crystal, case, functional, remark, orders of magnitude by which uptake on Ru(0001) is faster than on Al2O3 at 250 °C, orders of magnitude by which uptake on Ru(0001) is faster than on Al2O3 at 350 °C
bare Ru(0001) versus amorphous Al2O3 with 7.2 OH per nm², "initial uptake of trimethylaluminium after the inhibitor acetic acid (100 Pa; a full layer wherever it stays), precursor at 10 Pa", transition-state theory on r²SCAN+rVV10 (no better than guessing on published processes), "this method missed its lab check on sticking probabilities; first steps on ideal surfaces, not a film's selectivity; one patch of a glass that a learned potential made; the slab has a lower form; this approach missed its lab check on selectivity; uptake on Al2O3 is rough; uptake on Ru(0001) may be too low", -6.7, -6.5